hexagonal ordered GaTe0.5Se0.5 (space group #187) (P-6m2 configuration, 0% heteroatomic pairs) was studied in MACE-MPA-0+D3(BJ) (machine-learned potential), where its ΔE relative to the P-6m2 ordered structure (33% unlike pairs) equals 12.04 meV/atom.